Within optPBE-vdW, N substituting for O (4-fold site) in zinc orthosilicate (space group P$\bar{3}$m1) (with 12.5% nitrogen) is found to have a net spin moment of the cell of 1 μB and a largest spin moment on one atom of 0.380 μB.

A sheet of SnTeS$_4$ (space group Pmn2$_1$) (layer count 4) was studied in r2SCAN+D3(BJ), where its hole mass (harmonic mean over directions) equals 0.561 m_e.

Within r²SCAN, N substituting for O (4-fold site) in In6WO12 (space group R-3) (8.33% N) is found to have a net spin moment of the cell of 1 μB.

the Pd$_8$Cu(110) surface (space group I4/mmm) (5.8 Å thick film) was studied in GGA-PBEsol, where its surface energy equals 1.9 J/m2.